Calculated properties

Compound & Symmetry & System & Method & Remark & Result \\
\hline
Pd7GaAs2 & I4/mmm & (100) surface, 7.9 Å film & WC & doubtful: it includes the strain energy of another functional's geometry & surface energy 1.3 J/m² \\
Ge2SiC & Pm & - & GFN1-xTB (tight binding) & - & density of states within about 0.4 eV of the Fermi level 0.059 states/eV per atom \\
BaO (barium oxide) & P42/mnm & substitutional La impurity at the Ba site, 1/16 substitution & DFT-PBEsol & doubtful & substitution energy -1.1 eV \\
B2 TiRu & Pm-3m & substitutional Au impurity at the Ti site, 1/16 substitution & hybrid DFT (HSE06) & - & density of states within about 0.4 eV of the Fermi level 0.276 states/eV per atom \\
Ta2CoAl3 & R-3m & neutral Co vacancy defect, supercell size: 24 atoms, reference: pure elements & hybrid DFT (HSE06) & doubtful: it includes the strain energy of another functional's geometry & formation energy 1.5 eV \\
TiNb6Ga & Amm2 & Ta substituting for Ti, 1 in 4 & DFT (r2SCAN) & - & lattice constant a 3.380 Å; lattice constant b 9.085 Å; lattice constant c 9.163 Å; mean distance from the doped site to its 14 nearest neighbours 3.029 Å; change in volume per atom 0.236 % \\
Zr2SOH2Br2 & Pm & - & rev-vdW-DF2 & - & volume 17 Å³ per atom \\
HfNb2Pd15Si3 & Cmmm & - & DFT (r2SCAN) & - & density of states within about 0.4 eV of the Fermi level 0.592 states/eV per atom; energy of mixing from NbPd5Si and HfPd5Si in the P4/mmm structure 1.511 meV/atom \\
Zr4PdAg & P4/mmm & neutral Zr vacancy defect (12-fold site), 24-atom supercell & hybrid DFT (HSE06) & - & density of states within about 0.4 eV of the Fermi level 0.647 states/eV per atom \\
Hf3GeO8 & P2/m & neutral H interstitial, supercell size: 24 atoms, reference: pure elements & hybrid DFT (HSE06) & doubtful: it includes the strain energy of another functional's geometry & formation energy 1.6 eV \\
BaRh3B2 & P6/mmm & - & DFT (r2SCAN) & - & density of states within about 0.4 eV of the Fermi level 0.286 states/eV per atom \\
TiTe2 (titanium ditelluride) & P63mc & - & DFT (LDA) & doubtful & density of states within about 0.4 eV of the Fermi level 0.546 states/eV per atom \\